First-principles data

r²SCAN+rVV10 gives a near-interface Si dangling bond with three Si back-bonds at HfSiO4/Si(001) (0.5 Å into the Si from interface 2, the lower (001) face of Si against HfSiO4, total charge 0, reaction: Si-H + HF → Si-F + H2) (remark: one path at one site in one model; not checked against measurements) an energy of the initial state relative to the neutral passivated site alone and HF in the gas of -0.48 eV, an energy of the transition state relative to the neutral passivated site alone and HF in the gas of 0.96 eV, an energy of the final state relative to the neutral passivated site alone and HF in the gas of -0.98 eV and a reaction energy from separated reactants to separated products of -1.02 eV.